Computed values

- Ag2ClI (Amm2): rev-vdW-DF2 formation energy -0.4 eV per atom